DFT results

| formula | space group | system | method | remark | result |
|---|---|---|---|---|---|
| trigonal In₂GaAl₃N₆ | P31c | - | PET-MAD-S 1.6+D3(BJ) (machine-learned potential) | - | ΔHf -0.9 eV per atom |
| triclinic CoZnO₂ | P1 | fixed MnZnO₂ cell | HSE06 | - | largest local spin magnetic moment μ_spin 2.519 μB |
| Mn2CoNi | Pmmm | -1.5% biaxial strain in the (001) plane | PET-OMat-S (machine-learned potential) | - | E_strained − E_unstrained 7.506 meV/atom; average in-plane normal stress (+ tensile, − compressive) -7.958 GPa |
| tetragonal Sr₂ZrTiO₆ | P4/mmm | pressurized to 5 GPa | LDA | - | effective mass of electrons 0.52 m_0 |
| trigonal Zn₂SSe | P3m1 | under biaxial strain of -1.2% in the (0001) plane | HSE06@PBE | - | calculated direct gap Eg,dir 2.562 eV |
| rhombohedral LaCo₂Si | R-3m | - | PBEsol | - | ΔHf -0.5 eV per atom |
| rhombohedral PbSiS₃ | R3c | - | PET-OMat-S (machine-learned potential) | - | mean atomic volume 29 A^3/atom |
| cubic Na₂Cd₃Te₄ | P-43m | - | PBE+D3(BJ) | - | mean atomic volume 33 A^3/atom |
| TlGaSSe | - | two-dimensional structure | LDA | - | in-plane ⟨Y2D⟩ 58.54 N/m |
| trigonal Hg₂MgTe₃ | P3m1 | - | MACE-MPA-0 (machine-learned potential) | - | shear modulus (VRH average) 13.76 GPa; Young's modulus (Voigt–Reuss–Hill average) 36.49 GPa; elastic tensor component C11 58.90 GPa; elastic tensor component C12 26.85 GPa; elastic tensor component C13 20.58 GPa; elastic tensor component C33 60.18 GPa |
| trigonal HfTiVN₃ | P3m1 | under biaxial strain of +1.6% in the (10-10) plane | PET-OMat-S (machine-learned potential) | - | E_strained − E_unstrained 6.901 meV/atom; average in-plane normal stress (+ tensile, − compressive) 6.714 GPa |
| trigonal ZrSi₅C₆ | P3m1 | - | PET-OMAD-S (machine-learned potential) | without LO-TO splitting | highest Γ-point phonon frequency 883 cm-1 |
| Ti7CN6 | R-3m | -2.4% uniaxial strain along [0001] | PBE | - | mean atomic volume 10 A^3/atom |
| CoNi7Al8 | Pmmm | - | LAK | - | net spin moment 0.1 Bohr magnetons per atom |
| cubic Mg₃CdS₄ | P-43m | - | PBEsol | - | static relative permittivity 7 |
| CrMo5N6 | P-3m1 | - | PBE | - | mean atomic volume 10 A^3/atom |
| hexagonal In₂SeS | P-6m2 | - | PBE+D3(BJ) | - | ΔHf -0.5 eV per atom |
| layered LiCoO₂ | - | uniaxial ε_[0001] = +1.5%, ε⊥ = 0 | GW (G0W0@PBE) | - | calculated direct gap Eg,dir 1.907 eV |
| hexagonal Laves phase ScFe₂ | - | magnetic ordering: ferromagnetic | LDA | doubtful: it includes the strain energy of another functional's geometry | ΔHf -0.3 eV per atom |
| rhombohedral GaAlP₂ | R3m | under biaxial strain of -1.5% in the (11-20) plane | LDA | - | mean atomic volume 20 A^3/atom |
| InGaAlN3 | Imm2 | +2.4% biaxial strain in the (001) plane | PBEsol+D3(BJ) | - | calculated band gap 1.2 eV |
| D022 TiAl₃ | I4/mmm | - | PBEsol | - | lowest q = 0 optical phonon frequency ν_opt (minus sign if imaginary) 202.6 cm-1 |
| GaAlB2N4 | Cm | Cm order with 46% unlike pairs | HSE06@PBE | - | calculated band gap 5.3 eV |
| ZrSn₃S₈ | - | two-dimensional structure, +0.75% in-plane uniaxial strain perpendicular to the shortest lattice vector | PBE | - | effective mass of electrons 0.38 m_0 |